Crystal & Symmetry & System & Functional & Remark & Result \\
\hline
initially bare Si(100), with buckled dimers (p(2×2)), after adsorbing 3.4 Cl per nm² & - & reaction HCl(g) → Cl(surface) + 1/2 H2(g), 1.18 nm² cell & RPBE//r²SCAN+rVV10 & r2SCAN+rVV10 missed its lab check on metals & average ΔE of reaction over the coverage range from zero to the present coverage -1.46 eV \\
RuAl (ruthenium aluminide) & Pm$\bar{3}$m & migration of the Cl interstitial, at the highest-energy saddle point for 3D diffusion, Cl coordinated by 3 Al and 2 Ru & r²SCAN & - & partial charge on chlorine from Bader analysis -1.07 e; chlorine atomic volume V from Bader partitioning 14.7 Å3 \\
MoCl$_{2}$* → MoCl* + Cl* on Mo(321) & - & - & RPBE//rev-vdW-DF2 & this method puts whole depositions too far uphill & reaction energy relative to isolated adsorbed species, without coadsorbate interactions -0.48 eV \\
non-crystalline InGaZnO$_{4}$ formed by cooling at 270 kelvin per picosecond & - & Ga atom (bonded to 4 O; 3.79 Å from the defect) at an O vacancy holding one H (charge -1; as H on metal; the missing O was bonded to 2 In, 1 Ga and 1 Zn; nearest metals Ga at 1.8 Å, Zn at 1.9 Å, In at 2.3 Å, In at 3.5 Å and In at 3.6 Å) & HSE06 on r²SCAN geometries & such values missed their lab check; a learned potential made the glass; metals trap two of the electrons, and in HSE06 such forms are almost never as stable as charge +1; includes a lasting rearrangement of the glass & C_Q (e²qQ/h) of ⁷¹Ga 16.6 MHz \\